First-principles data

According to PBEsol + spin-orbit coupling + a Boltzmann-Landauer line model, a polycrystalline bcc W interconnect line with a 0.5 nm nonconducting liner (2:1 depth:width trench, 295 K, diffuse surface scattering, grain length = wire width) (remark: not checked against measurements; some of the line model's inputs missed their lab checks) has a line resistance per unit length at 8 nm trench width of 3550 Ω/μm, a line resistance per unit length at 10 nm trench width of 1770 Ω/μm, a line resistance per unit length at 15 nm trench width of 530 Ω/μm, a line resistance per unit length at 20 nm trench width of 233 Ω/μm and a line resistance per unit length at 50 nm trench width of 20.2 Ω/μm.
According to optB88-vdW//rev-vdW-DF2, surface-bound SiCl3I on PtSi (011) in the b < a < c axis setting, Si-terminated (remark: the same calculation in rev-vdW-DF2 missed its lab check) has an adsorption energy E_ads (negative = bound) of -0.61 eV and an E_form using HCl, SiH4, HI and H2 gases as references of -3.70 eV.
According to optB88-vdW//rev-vdW-DF2, the reaction Ti(C2H5)Cl3* + H* → TiCl3* + C2H6* on Al-terminated Al3Ti(110) (remark: the same calculation in rev-vdW-DF2 missed its lab check) has a reaction barrier referenced to the separately adsorbed reactants of 0.82 eV.
At the r2SCAN+rVV10 level, Mg5 cluster adsorbed on monolayer WSe2 (most favorable stacked or standing-up configuration) shows a r_min(Mg-Mg) within the cluster of 3.02 Å, a shortest bond length to surface Se of 2.91 Å, a Σq_Bader over the cluster atoms of 1.71 e, a sum of the Hirshfeld spin moments of the cluster atoms of 0.0 μB and an adhesion energy from a single-point free-cluster reference at the supported geometry (positive if bound) of 1.30 eV.
According to r2SCAN+rVV10, one Cl2 molecule in a-C:H with 36 at.% H (modeled as C96H54) (lowest-energy interstitial site of one cell, centre 2.29 Å from the nearest pristine host atom, shortest contact with the host Cl···H 2.06 Å, static configuration) (remark: the glass is a bond-switching model; for the intact gas, which may also react with the glass) has a net molecular charge (Bader) of -0.25 e, a bond length r of the molecule of 2.072 Å, a maximum displacement d_max of any glass atom of 0.44 Å and an E_strain (glass) of 0.42 eV.
According to rev-vdW-DF2, the tantalum nitride Ta5N6 (P63/mcm, no. 193) (remark: not checked against measurements) has an enthalpy of formation at 298 K from solid Ta and N2 gas at 1 bar (harmonic approximation) of -1.273 eV/atom.
At the RPBE level, Ag diffusion within the Σ5 symmetric tilt grain boundary with (310) boundary plane and [001] tilt axis in fcc Cu (remark: the same calculation in r2SCAN missed its lab check; may depend on the cell's width) shows an Em^[001] (Ag interstitial/interstitialcy) of 1.11 eV and an Em^[1-30] (Ag interstitial/interstitialcy) of 1.17 eV.
At the PBE0-D3(BJ)//ωB97X-D3(BJ) level, the gas-phase dissociative ionization e⁻ + Si(CH2Ph)Cl3 → Si(CH2Ph)Cl2⁺ (rearranged) + Cl + 2 e⁻ (remark: not checked against measurements) shows a thermochemical threshold Eth(0 K) of 11.41 eV.